{"compound": "amorphous Zr2Al2O7", "system": "reaction Al-O + HF → Al-F + H-O of one molecule with one Al-O bond, at one 1.75 Å bond picked for a low transition state, with the attacked Al bonded to 4 O, and the leaving O to 2 Al and 1 Zr at angles of 108° and 112° to the bond", "method": "PBE0-D3(BJ) on r2SCAN+rVV10 geometries", "remark": "a learned potential made the glass; the molecule falls apart with no barrier; the attacked bond doesn't fully break", "calculated band gap Eg of the simulation cell (Γ point, product) [eV]": 6.20}
{"compound": "H-covered Si(110) with one adatom bound to each topmost Si", "system": "etch step H2O2(g) → H2O (near the surface, with no covalent bond to it) + O (on the site's own Si and its neighbour Si), with the surface's Si-Si (the named bond) parted (the first reaction of H2O2 near the Si-Si chain bond of (*Si)(*SiH)SiF2; once the site has reacted with 1 HF), supercell cross-section 1.25 nm²", "method": "RPBE//r2SCAN+rVV10", "remark": "r2SCAN+rVV10 missed its lab check on barriers; another bond may react more easily", "E(TS) − E(adsorbed reactants) [eV]": 0.43, "relative TS energy (separated reactants = 0) [eV]": 0.44, "activation energy of the reverse reaction [eV]": 5.10}
{"compound": "gaseous SnH3(NHtBu)", "method": "PBE0-D3(BJ)", "shortest center-to-ligand Sn-H distance [Å]": 1.708, "largest Sn-H separation between central Sn and a ligand H [Å]": 1.719, "R(Sn-N), central atom-ligand [Å]": 2.032, "partial charge on the central Sn from IAO population analysis [e]": 0.81, "q_Bader(Sn), central atom [e]": 1.59}
{"compound": "AlHI(ads) → AlI(ads) + H(ads) on NiAl(110) with mixed Al/Ni termination", "method": "harmonic transition-state theory on RPBE//rev-vdW-DF2", "log10 of the rate constant of the forward reaction in s⁻¹ at 200 °C": 12.6, "log10 of the rate constant of the forward reaction in s⁻¹ at 300 °C": 12.7, "log10 of the rate constant of the forward reaction in s⁻¹ at 400 °C": 12.8, "log10(k_rev/s⁻¹) at 300 °C, per site at unit coverages": 11.3}
{"compound": "In-Ga-Zn oxide (amorphous, 5:1:6 metal atomic ratio)", "system": "In atom (neighbours O at 2.14, 2.14, 2.15, 2.18, 2.20 and 2.36 Å; nearest metal Zn at 2.99 Å; 4.17 Å from the defect) at an O vacancy holding two H (charge +1; as two H on metals; the missing O was bonded to 2 In and 1 Ga; nearest metals Ga at 1.7 Å, In at 2.1 Å, Zn at 3.1 Å, In at 3.3 Å and Zn at 3.3 Å)", "method": "DFT (r2SCAN)", "remark": "a learned potential made the glass; the structure isn't a minimum in HSE06; this form is never the stable one in HSE06", "s contribution to the local spin moment in the PAW sphere [electrons]": -0.001, "np↑ − np↓ within the atomic PAW sphere [electrons]": 0.001, "d spin density integrated over the atom's PAW sphere [electrons]": 0.001}
{"compound": "reaction H2O* + I* → HI* + OH* on Si-terminated tetragonal MoSi2(112)", "method": "r2SCAN+rVV10//rev-vdW-DF2", "remark": "the same calculation in rev-vdW-DF2 missed its lab check; the top lies below the separated reactants or products", "activation energy Ea (reference: reactants adsorbed separately) [eV]": 0.43}
{"compound": "gaseous LiC4H9O in the saturated vapor over solid Li8(OtBu)8", "system": "molecular crystal, space group I-4, 1 formula unit per primitive cell", "method": "r2SCAN-D4//rev-vdW-DF2", "remark": "the same calculation in rev-vdW-DF2 missed its lab check on differences between like compounds; melting and decomposition are ignored; this method overstates metal-organics' vapor pressures, on average over tenfold; the crystal's structure is less sure, from a coarse mesh", "mole fraction at the temperature giving a vapor pressure of 1 Torr": 5.4e-13}
{"compound": "pristine TiN(100)", "system": "reaction Ru(dmbd)(CO)3 → Ru(dmbd)(CO)2* + CO* (Ru(dmbd)(CO)3 = tricarbonyl(2,3-dimethylbutadiene)ruthenium) at a full inhibitor layer of pyridine (bound by pyridine → C5H4N* + ½ H2; 4.5 per nm²), less one molecule per cell,, simulation cell cross-section 1.78 nm²", "method": "rev-vdW-DF2//r2SCAN+rVV10", "remark": "not checked against measurements; its electronic state is in doubt", "ETS − EIS, with the adsorbed state as initial state (IS) [eV]": 1.61}
{"compound": "W-doped In2O3 (Ia-3, 6.25% of In sites substituted, 1.9×10²¹ cm⁻³)", "system": "r2SCAN cell dimensions of the dopant-free crystal, periodic neutral dopants on 6-coordinate sites with O ligands, local point group 2, spin-orbit effects excluded", "method": "TASK on r2SCAN geometries", "remark": "the same calculation in HSE06 missed its lab check; another form is close in energy, and other methods may prefer it; the mass is rough, as the band is strongly mixed", "electron optical mass [m_0]": 0.547, "ωp (unscreened) [eV]": 2.19}
{"compound": "single Ag adatom on clean α-Al2O3(0001)", "method": "rev-vdW-DF2", "remark": "the same calculation in r2SCAN+rVV10 missed its lab check on metal adatoms", "adatom binding energy relative to the free atom (negative = bound) [eV]": -0.654}
{"compound": "Ta(110) (clean surface)", "system": "ordered monolayer of the carboxylic acid C5H10O2 (R-COOH → RCOO* + ½ H2, R = butyl), packing density 4.35 molecules/nm², 1 per supercell", "method": "BEEF-vdW on rev-vdW-DF2 geometries", "remark": "this kind of calculation missed its lab check; such changes were mostly too negative; a carboxylate has bent over, and binds through its carbon too", "ΔΦ [eV]": -1.53}
{"compound": "AuTe2Cl", "space_group": "Cmcm", "system": "r2SCAN structure, axes a < c < b", "method": "r2SCAN + spin-orbit coupling + Boltzmann transport with a constant relaxation time", "remark": "the same calculation in r2SCAN missed its lab check on Hall coefficients for a constant mean free path; without dispersion, so weakly bound layers or chains may lie too far apart; its Fermi surface is small, so slight doping could change this greatly; a component's sign depends on the scattering that is assumed; so anisotropic that a polycrystal's value can lie far from the mean; numerically unsure, as it hardly conducts in one direction", "ordinary low-field Hall coefficient RH for B ∥ a at 295 K (negative for electrons) [×10⁻¹⁰ m³/C]": -255, "ordinary low-field Hall coefficient RH for B ∥ b at 295 K (negative for electrons) [×10⁻¹⁰ m³/C]": 165, "low-field ordinary Hall coeff. (295 K, B ∥ c, n-type negative) [×10⁻¹⁰ m³/C]": -18.3, "direction-averaged ordinary low-field Hall coefficient RH at 295 K (negative for electrons) [×10⁻¹⁰ m³/C]": -36.2}